First-principles data

[r2SCAN+rVV10] originally adsorbate-free β-Si3N4(10-10) with 3.0 × 10¹⁴ N atoms/cm² each replaced by 3 Br, surface unit cell of 1.32 nm² (remark: a rebuilt layer, which a real surface needn't reach; this coverage is unstable against its neighbours, or a lower structure was missed): q_Br from Bader charge analysis, averaged over added Br with 1 Si in the first coordination shell = -0.71 e, average Br–Si bond length of added Br bonded to 1 Si = 2.198 Å
[r2SCAN+rVV10] initially bare Nb(110), after adsorbing 3.3 H per nm², 0.92 nm² cell: q_H from Bader charge analysis, averaged over added H with 3 Nb in the first coordination shell = -0.61 e, average H–Nb bond length of added H bonded to 3 Nb = 2.040 Å